We ran HSE06 on r2SCAN geometries on Al on Si's site at the threading edge (a-type) dislocation in SiC (P63mc) (4H polytype, Burgers vector 1/3⟨11-20⟩, line along [0001], glide plane (1-100), lowest core structure found, one defect per 10.1 Å of line) (remark: the same calculation in r2SCAN missed its lab check in Si; may not be converged with the cell's size; a better reconstructed core would probably bind less) and found that its dislocation binding energy of the defect with charge -1, positive if attractive is 1.34 eV and its dislocation binding energy of the defect with charge 0, positive if attractive is 2.57 eV.
We ran r2SCAN on carbon interstitial at the 30° Shockley partial in Si (silicon) (Fd3̄m) (Burgers vector 1/6⟨112⟩, line along ⟨110⟩, glide plane (111), core structure: glide set, with its core atoms paired along the line, one defect per 15.4 Å of line) (remark: this method missed its lab check) and found that its dislocation binding energy of the defect with charge 0, positive if attractive is 1.55 eV.
We ran RPBE on PBEsol geometries on substitutional Zr on the Cu site at the 1/2⟨110⟩ 60° dislocation in Cu (copper) (Fm3̄m) (Burgers vector 1/2⟨110⟩, line along ⟨110⟩, glide plane (111), one defect per 7.6 Å of line) (remark: the same calculation in r2SCAN missed its lab check) and found that its dislocation binding energy Eb (Eb > 0 means attraction) is 0.43 eV.
When substitutional Pt (Mo site) at the 1/2⟨111⟩ dislocation of edge character in Mo (molybdenum) (Im3̄m) (Burgers vector 1/2⟨111⟩, line along ⟨112⟩, glide plane (110), one defect per 7.7 Å of line) is calculated with r2SCAN on PBEsol geometries (remark: this method missed its lab check in other metals), the dislocation binding energy Eb (Eb > 0 means attraction) is 1.11 eV.
When 1/2⟨111⟩ edge dislocation with an F interstitial in W (tungsten) (Im3̄m) (Burgers vector 1/2⟨111⟩, line along ⟨112⟩, glide plane (110), one defect per 7.7 Å of line) is calculated with RPBE on PBEsol geometries (remark: the same calculation in r2SCAN missed its lab check), the dislocation binding energy Eb (Eb > 0 means attraction) is 3.77 eV.
We ran RPBE on PBEsol geometries on Pt on Ir's site at the 1/2⟨110⟩ 60° dislocation in Ir (Fm-3m) (Burgers vector 1/2⟨110⟩, line along ⟨110⟩, glide plane (111), one defect per 8.1 Å of line) (remark: the same calculation in r2SCAN missed its lab check in other metals) and found that its dislocation binding energy Eb (Eb > 0 means attraction) is 0.31 eV.
When Sn_Ge at the 90° Shockley partial in Ge (germanium) (Fd3̄m) (Burgers vector 1/6⟨112⟩, line along ⟨110⟩, glide plane (111), core structure: glide set, with the single-period reconstruction, one defect per 16.1 Å of line) is calculated with HSE06 on r2SCAN geometries (remark: the same calculation in r2SCAN missed its lab check in Si; an electronic state is unsure), the dislocation binding energy for a Fermi level 0.04 eV above the valence band maximum, positive if attractive is 0.35 eV and the dislocation binding energy for a Fermi level 0.61 eV above the valence band maximum, positive if attractive is 0.35 eV.
We ran HSE06 on r2SCAN geometries on In on Al's site at the threading edge (a-type) dislocation in AlN (P63mc) (Burgers vector 1/3⟨11-20⟩, line along [0001], glide plane (1-100), core structure: 4 ring, one defect per 10.0 Å of line) (remark: the same calculation in r2SCAN missed its lab check in Si; the clean core has a lower form, which was corrected for) and found that its dislocation binding energy for a Fermi level 0.5 eV above the valence band maximum, positive if attractive is 1.80 eV and its dislocation binding energy for a Fermi level 3.72 eV above the valence band maximum, positive if attractive is 1.80 eV.